| formula | symmetry | system | method | remark | result | lab value |
|---|---|---|---|---|---|---|
| Zn2SeS | P-4m2 | - | WC | doubtful: it includes the strain energy of another functional's geometry | excess enthalpy over a mechanical mixture of F-43m ZnS and F-43m ZnSe 9.679 meV atom⁻¹ | - |
| HfMoSi | Pnma | (010) surface, 5.2 Å film | GGA-PBEsol | - | electronic DOS in a window of about ±0.2 eV centered on the Fermi energy 0.942 states/eV per atom | - |
| BiSbSeTe2 | Cm | - | r²SCAN | - | formation energy from the elements -0.25 eV atom⁻¹ | - |
| GaAlN2 | R3m | (11-20) surface, 4.7 Å film | HSE06@PBE | - | electron affinity χ 3.73 eV | - |
| HfWTi2O8 | Cmm2 | Bi_{Ti} defect (site 2 of 2), 1 in 4 | RPBE | doubtful | electronic DOS in a window of about ±0.4 eV centered on the Fermi energy 0.359 states/eV per atom | - |
| Mg3Cu5 | C222 | - | GGA-PBEsol | - | electronic DOS in a window of about ±0.4 eV centered on the Fermi energy 0.295 states/eV per atom | - |
| hexagonal diamond Sn | P6_3/mmc | (0001) surface, 11.4 Å film, hydrogen-capped | DFT-LDA | - | work function φ 4.53 eV | - |
| CaO | I4/mmm | neutral H_{i} defect, under +3% of biaxial strain in the (001) plane, 32-atom cell, O-rich | vdW-DF-C09 | doubtful: it includes the strain energy of another functional's geometry | defect formation enthalpy ΔHf 2.58 eV | - |
| Zn5S4Te | I-4m2 | - | PET-OMat-S (machine-learned potential) | - | V/N 21.9 Å³/atom | - |
| Ga4P3As | Cm | - | GGA-PBE | - | computed bandgap 1.02 eV | GaP0.75As0.25 (alloy, F-43m): band gap = 2.12 eV (300 K, indirect, single-crystal epitaxial film, optical measurement) |
| SnSi5Ge6 | Pmm2 | neutral Si_{i} defect, 24-atom cell, from the pure elements | GGA-PBEsol | doubtful | defect formation enthalpy ΔHf 2.96 eV | - |
| In2GaAlAs4 | R3m | Cd_{Ga} defect, 1 in 4 | DFT-LDA | doubtful: it includes the strain energy of another functional's geometry | substitution energy E_sub 0.91 eV | - |